Simulation summary

CePd2Al7In in Cm, monoclinic / rVV10 / net magnetic moment μ: 0.08 Bohr magnetons per atom
SrMg2ScAu4 in R-3m, rhombohedral, neutral gold antisite on the magnesium site (AuMg), 32-atom cell / DFT-LDA / mean density of states in a window of roughly ±0.4 eV centred on EF: 0.510 states/eV per atom
TaNbCo4Ga2 in P4/mmm / GGA-PBEsol / atomic volume: 12.7 Å3/atom
Ru3CuAl2 in P-3m1, trigonal, (10-10) facet, 14.5 Å film / GGA-PBEsol / surface formation energy: 2.43 J m⁻²
In2VFCl4 in P4/mmm, tetragonal / HSE / net magnetic moment μ: 0.25 Bohr magnetons per atom
ZrTiS2Se2 in P2/m, sheet, 1 layer / r2SCAN+D3(BJ) / theoretical band gap: 0.16 eV
InGa6Sb7 in P1, neutral Sb interstitial, 28-atom cell, from the pure elements / SevenNet-0 (machine-learned potential) / formation energy E_f: 2.00 eV
Nb4GaC3 in P63/mmc, hexagonal, hafnium on the niobium site (HfNb) (3-fold site), 12.5% Hf / r²SCAN / lattice constant a: 3.162 Å / lattice constant c: 24.09 Å / average distance from the impurity site to the 3 nearest atoms: 2.220 Å / ΔV/V (per-atom volumes): 1.207 %
hcp Hf / rSCAN / mean density of states in a window of roughly ±0.2 eV centred on EF: 0.675 states/eV per atom
Cs3H2F in I4/mmm, (100) surface, 4.3 Å film / DFT-LDA / surface formation energy: 0.30 J m⁻²
Pd2NiAu in P4/mmm, tetragonal, mercury on the gold site (HgAu), 1 in 8 / MACE-MPA-0 (machine-learned potential) / ΔE_sub: -0.14 eV
Fe4CoNi11 in P4/mmm, Pd substituting for Ni (site 1 of 4), 4.55% Pd / r²SCAN / mean density of states in a window of roughly ±0.4 eV centred on EF: 0.577 states/eV per atom / spin polarisation in the vicinity of the Fermi level: -55.08 % / M_tot per cell: 43.32 Bohr magnetons / maximum atom-resolved spin moment: 3.229 Bohr magnetons
Ta2CrS5Se in Cm, monoclinic, 2D sheet, 1 layer / HSE06+D3(BJ) / theoretical band gap: 0.00 eV
TaVN in P3m1, trigonal / optPBE-vdW / mean density of states in a window of roughly ±0.2 eV centred on EF: 0.504 states/eV per atom / Fermi-surface average of vF: 4.534 10⁵ m/s
CsB3H3 in Fm-3m, cubic / WC / theoretical widest gap in the density of states around EF: 4.218 eV / theoretical HOMO-LUMO energy gap ΔEHL: 4.218 eV
MgTaRh2 in P4/mmm / PBEsol+DMFT / largest paramagnetic-state d-shell local moment at long times: 0.065 Bohr magnetons / instantaneous d-shell moment (maximum over sites): 1.158 Bohr magnetons / quasiparticle mass renormalisation: 1.054
IrNi5 in Amm2, (010) surface, 3.8 Å film / r²SCAN / vacuum work function: 4.49 eV
HfZrTiIn in Pmmm, orthorhombic / optB88-vdW / theoretical band gap: 0.00 eV
Ti4SnC2P in P-6m2, hexagonal, (11-20) facet, 4.7 Å film / GGA-PBEsol / surface formation energy: 2.46 J m⁻²
GaAl2BP4 in P3m1, trigonal, (11-20) facet, 7.4 Å film / r²SCAN / VBM depth below vacuum: 5.57 eV
SrAg2Zn in R-3m, rhombohedral / GGA-PBEsol (remark: without LO-TO splitting) / top zone-centre optical mode: 174 1/cm
Mg2ScZn in I4/mmm, La substituting for Sc, 1 in 10 / PET-OMAD-S (machine-learned potential) / ΔE_sub: 0.54 eV
L12 PdCu3 in Pm-3m, cubic / mBEEF / theoretical band gap: 0.00 eV; vs expt.: PdCu3 (Fm-3m): band gap 0 eV (a metal, no gap)
Rh5Al, (101) surface slab, about 11 Å thick ({331} on the underlying cubic axes), with Co for the outermost Rh / GGA-PBEsol / vacuum work function: 4.54 eV
Hf2Ge in I4/mcm, tetragonal, chromium on the hafnium site (CrHf), 1 in 16 / r²SCAN (remark: doubtful) / M_tot per cell: 1.478 Bohr magnetons / maximum atom-resolved spin moment: 3.248 Bohr magnetons
PdNiGe in P4/nmm, neutral Ge-on-Pd antisite, 24-atom cell / r²SCAN (remark: doubtful: the result may have an error that comes from the set-up or the analysis) / average outward displacement of the defect's nearest neighbors: 0.041 Å
NbRhAl2, (110) film, about 8 Å thick (on the ordered crystal's own axes), with Co for the outermost Al / r²SCAN / net magnetic moment μ: 0.58 Bohr magnetons per atom
N2S3Cl2, bromine on the sulfur site (BrS) (site 3 of 3) in a sheet, 1 in 15 / r2SCAN+D4 / M_tot per cell: 1 Bohr magnetons / maximum atom-resolved spin moment: 0.165 Bohr magnetons
Mn5Si in P-62m, (10-10) surface, 3.7 Å film / GGA-PBEsol (remark: doubtful) / surface formation energy: 3.02 J m⁻²
SnSb2Te4 in R-3m, rhombohedral, platinum on the antimony site (PtSb), 1 in 8 / r²SCAN (remark: doubtful: it includes the strain energy of another functional's geometry) / ΔE_sub: 0.53 eV
AuAgIn4 in P4/mmm, tetragonal, (101) facet, 15.1 Å film / DFT-LDA / vacuum work function: 4.25 eV
CsTe4 in P21/c, monoclinic, neutral vacant cesium site (VCs), 40-atom cell / HSE / theoretical widest gap in the density of states around EF: 0.824 eV / theoretical HOMO-LUMO energy gap ΔEHL: 0.000 eV